DFT results

formula  system  theory  remark  electric quadrupole interaction constant C_Q(⁶⁷Zn) [MHz]
amorphous InGaZnO$_{4}$ (a-InGaZnO$_{4}$)  Zn atom (bonded to 3 O; to 4 O without the defect; 2.58 Å from the defect) at an O vacancy holding one H (charge +1; as H on metal; the missing O was bonded to 2 In, 1 Ga and 1 Zn; nearest metals Ga at 1.7 Å, In at 2.4 Å, Zn at 2.6 Å, In at 2.8 Å and Zn at 3.2 Å)  HSE06 on r²SCAN geometries  such values missed their lab check; a learned potential made the glass  50.4